Calculated properties

ScPt$_{2}$Si$_{2}$ (#129), (100) facet, 5.8 Å thick layer
functional: r²SCAN
electron work function: 4.6 eV